First-principles data

ordered SnS0.5Se1.5 (Pmm2, #25) by HSE06 hybrid DFT (remark: doubtful: it includes the strain energy of another functional's geometry) => E_f -0.1 eV per atom
SnGe2S3 (P21/m, #11) by vdW-DF-C09 (remark: doubtful: it includes the strain energy of another functional's geometry) => E_f -0.5 eV per atom
NaZr3O6 (Cm) by HSE06 hybrid DFT (remark: doubtful: it includes the strain energy of another functional's geometry) => E_f -3.1 eV per atom
CoAl (Pnma, #62) by optB88-vdW (remark: doubtful: it includes the strain energy of another functional's geometry) => E_f -0.4 eV per atom; vs measured: CoAl (Pm-3m): formation enthalpy = -26.4 kcal/mol (298 K)
NbPtSSe3 (P3m1) by rVV10 => E_f -0.6 eV per atom
Ba2PtPdPb4 (Amm2) by MS1 (remark: doubtful: it includes the strain energy of another functional's geometry) => E_f -0.6 eV per atom
Sn3Pd2Co6Sb (Pmm2, #25) by DFT (PBEsol) => E_f 0.0 eV per atom
Mg2Zn3Se4Te (Imm2) by HSE06 hybrid DFT => E_f -1.0 eV per atom
Fe3Pt (P2/m) by r2SCAN meta-GGA (remark: doubtful: it includes the strain energy of another functional's geometry) => E_f -0.1 eV per atom
GePb5C5Sn (Pmm2, #25) by optB88-vdW (remark: doubtful: it includes the strain energy of another functional's geometry) => E_f 1.2 eV per atom
ordered Hf1.5Zr0.5P2O (Amm2, #38) by r2SCAN meta-GGA => E_f -1.7 eV per atom
ordered Fr2MgTe0.5Se1.5 (Cm, #8) by DFT (PBEsol) => E_f -1.1 eV per atom
CaCoPtSi2 (I-4m2) by DFT-LDA (remark: doubtful: it includes the strain energy of another functional's geometry) => E_f -0.8 eV per atom
ordered ZnSe0.8Te0.2 (Immm, #71) by PET-OMat-S (machine-learned potential) => E_f -0.3 eV per atom
CoPtRh3Al3 (P4mm) by MACE-MPA-0 (machine-learned potential) => E_f -0.7 eV per atom
Fe3MnB4 (C2/c, #15) by r2SCAN meta-GGA => E_f -0.3 eV per atom